Calculated properties

rev-vdW-DF2 predicts that the band of the rock of CH3 bonded to C (mixed with the rock of CH3 bonded to N; rock of CH2 bonded to C and N; the higher in wavenumber of 2 such; one mode per cell) at the reacting site after the step O-H* + (O)2Hf(NEtMe)2* → (O)3Hf(NEtMe)* + HNEtMe (earlier: Hf(NEtMe)4 binds at O-H and loses NEtMe as HNEtMe, then the grafted group loses NEtMe as HNEtMe to another O-H) on amorphous SiO2 with 4.1 OH per nm² (1.5 nm² cell) (remark: such values missed their lab check in r2SCAN+rVV10; one small patch, and a learned potential made the glass; the product may have lower forms) has an ω_harm of 1200 cm^-1.